{"formula": "Ba4CuPdO6", "sg": "C2/m", "xc": "r²SCAN", "average distance from the Pd site to its 4 nearest neighbors [Å]": 2.083}